First-principles data

Compound & Symmetry & System & Functional & Remark & E_surf [J m⁻²] \\
\hline
Gd2Ir3Zn(20-25) surface & R-3m & - & r²SCAN & - & 1.68 \\
N2NbZr3(113) surface & Amm2 & - & PBEsol & - & 2.44 \\
Fe2F9 & R32 & (0001) surface & r²SCAN+U & - & 0.25 \\
AuGa2Ir8Si7Ta9(001) surface & I-4m2 & - & r²SCAN & may be polar & 2.22 \\
GaLaLi2Se4(100) surface & I-42m & - & r²SCAN & - & 0.41 \\
GaMgRh(10-12) surface & P-3m1 & - & r²SCAN & - & 0.98 \\
B3BeMn(101) surface & P2/m & - & r²SCAN & - & 2.58 \\
CuGeSc(111) surface & F-43m & - & r²SCAN & - & 1.73 \\